{"compound": "Ge₃Si₇", "space_group": "Imm2", "method": "GFN1-xTB (tight binding)", "lowest zone-center optical phonon frequency (negative if imaginary) [cm-1]": 68.65}
{"compound": "Zn₄SSe₂Te", "space_group": "Pmm2", "method": "PET-MAD-S 1.6 (machine-learned potential)", "lowest zone-center optical phonon frequency (negative if imaginary) [cm-1]": 55.91}